{"formula": "clean Mo(110) surface", "case": "C atom (in C10H9ClHf; bonded to H, 2 C and Hf; one of 7 alike) of reacted HfCp2Cl2 (split into C10H9ClHf (on Mo), H (on Mo) and Cl (on Mo)), at a coverage of 0.89/nm²", "xc": "r2SCAN ΔSCF on r2SCAN+rVV10 geometries", "remark": "not checked against measurements; other products may be lower", "core-level C 1s binding-energy shift (relative to C bonded to H, 2 C and Hf in gaseous HfCp2Cl2, after adding the adsorbate-free surface's work function) [eV]": -0.90, "initial-state part of the C 1s shift (relative to C bonded to H, 2 C and Hf in gaseous HfCp2Cl2, after adding the adsorbate-free surface's work function) [eV]": 1.25, "final-state (screening) part of the C 1s shift (relative to C bonded to H, 2 C and Hf in gaseous HfCp2Cl2, after adding the adsorbate-free surface's work function) [eV]": -2.15}